First-principles data

| compound | symmetry | case | method | result |
|---|---|---|---|---|
| Ca<sub>2</sub>RuC<sub>18</sub>H<sub>18</sub>Br<sub>6</sub> | P-3 | - | the Bethe-Salpeter equation (on r2SCAN's bands) | lowest singlet exciton binding energy from the Bethe–Salpeter equation 1.748 eV; exciton singlet–triplet splitting 492.8 meV |
| Ba<sub>4</sub>YBi<sub>2</sub>TaO<sub>12</sub> | R3 | - | the Bethe-Salpeter equation (on r2SCAN's bands) | lowest singlet exciton binding energy from the Bethe–Salpeter equation 0.395 eV; exciton singlet–triplet splitting 188.0 meV; f<sub>osc</sub> (first bright exciton, optimal polarization) 2.5 per nm³; total oscillator strength density of the lowest-lying bright exciton 1.64 per nm³; energy difference ΔE between the first non-dark singlet state and the lowest singlet state 0.000 meV; E(first bright exciton) − E(S<sub>1</sub>) 0.000 meV |
| In<sub>3</sub>Sn(PF<sub>6</sub>)<sub>3</sub>Cl<sub>2</sub> | P1 | gap: G0W0 | the Bethe-Salpeter equation (on r2SCAN's bands) | lowest singlet exciton binding energy from the Bethe–Salpeter equation 1.355 eV; first bright exciton energy above S<sub>1</sub> 0.000 meV; energy difference ΔE between the first non-dark singlet state and the lowest singlet state 0.000 meV; total oscillator strength density of the lowest-lying bright exciton 0.80 per nm³; f<sub>osc</sub> (first bright exciton, optimal polarization) 2.4 per nm³; exciton singlet–triplet splitting 1014.3 meV |
| Li2Mg2GaAlN4 | P21 | - | the Bethe-Salpeter equation (on r2SCAN's bands) | lowest singlet exciton binding energy from the Bethe–Salpeter equation 0.183 eV; first bright exciton energy above S<sub>1</sub> 0.000 meV; energy difference ΔE between the first non-dark singlet state and the lowest singlet state 0.000 meV; total oscillator strength density of the lowest-lying bright exciton 0.42 per nm³; f<sub>osc</sub> (first bright exciton, optimal polarization) 1.3 per nm³ |
| pyrochlore scandium pyrosilicate | Fd-3m | gap: G0W0 | the Bethe-Salpeter equation (on r2SCAN's bands) | lowest singlet exciton binding energy from the Bethe–Salpeter equation 0.988 eV; first bright exciton energy above S<sub>1</sub> 154 meV; energy difference ΔE between the first non-dark singlet state and the lowest singlet state 154 meV; total oscillator strength density of the lowest-lying bright exciton 0.31 per nm³; f<sub>osc</sub> (first bright exciton, optimal polarization) 0.3 per nm³; exciton singlet–triplet splitting 23.7 meV |
| Na<sub>9</sub>CoGe<sub>6</sub>O<sub>18</sub> | R3c | - | the Bethe-Salpeter equation (on r2SCAN's bands) | lowest singlet exciton binding energy from the Bethe–Salpeter equation 3.085 eV; energy difference ΔE between the first non-dark singlet state and the lowest singlet state 2563 meV; exciton singlet–triplet splitting 734.4 meV |
| NaNO<sub>2</sub> (sodium nitrite) | Imm2 | gap: G0W0 | the Bethe-Salpeter equation (on r2SCAN's bands) | lowest singlet exciton binding energy from the Bethe–Salpeter equation 4.425 eV; first bright exciton energy above S<sub>1</sub> 2854 meV; energy difference ΔE between the first non-dark singlet state and the lowest singlet state 0.000 meV; total oscillator strength density of the lowest-lying bright exciton 0.22 per nm³; f<sub>osc</sub> (first bright exciton, optimal polarization) 0.7 per nm³; exciton singlet–triplet splitting 1071.0 meV |
| H<sub>8</sub>SiBC<sub>4</sub>N | P-1 | - | the Bethe-Salpeter equation (on r2SCAN's bands) | lowest singlet exciton binding energy from the Bethe–Salpeter equation 0.674 eV; first bright exciton energy above S<sub>1</sub> 0.000 meV; energy difference ΔE between the first non-dark singlet state and the lowest singlet state 0.000 meV; total oscillator strength density of the lowest-lying bright exciton 0.83 per nm³; f<sub>osc</sub> (first bright exciton, optimal polarization) 2.5 per nm³; exciton singlet–triplet splitting 979.3 meV |